Calculated properties

Crystal, Space group, Method, Remark, Energy of mixing from Au3TaSe4 and Au3TaS4 in the P-43m structure [meV/atom]
TaAu₃Se₂S₂, Cmm2, rSCAN, doubtful: it includes the strain energy of another functional's geometry, -4.678